DFT results

Al1 Ga3 Se6 [C2/m]; r2SCAN+rVV10; magnetic moment per atom 0.0 μB per atom
N3 Ta1 Ti1 [Cmcm]; GGA-PBEsol; ΔE_f -1.3 eV per atom